First-principles data

4H-zinc sulfide, substitutional Zr impurity at the Zn site (site 2 of 2), 1/16 substitution | DFT-LDA (remark: doubtful: it includes the strain energy of another functional's geometry) | energy of substitution: 1.5 eV